Simulation summary

Zr2PtSi2 (space group Immm, no. 71) by HSE12 → electronic density of states near the Fermi level (within about 0.2 eV) 0.369 states/eV per atom